Simulation summary

We ran r2SCAN+rVV10 on an adsorbed rhodium cluster of 4 atoms on clean IrO2(110) (lowest-energy 3D or upright configuration) (remark: the thin slab distorts) and found that its shortest Rh-Rh internuclear distance in the cluster is 2.37 Å, its shortest interatomic distance to O in the surface is 2.00 Å, its net atomic charge summed over the cluster, Bader method is 1.25 e, its Hirshfeld-partitioned net spin moment on the supported cluster is 1.9 Bohr magnetons and its adhesion energy of the cluster to the support, without cluster relaxation energy (positive = attractive) is 9.14 eV.